Calculations on an ordered FrBr0.4I0.6(110) slab in C2/m (d_slab = 15.2 Å) with HSE12 yield a CBM depth below vacuum of 1.48 eV.
Calculations on a KNaLaNbO5(100) slab in P4/nmm (d_slab = 8.6 Å) with DFT (PBEsol) yield a CBM depth below vacuum of 1.29 eV.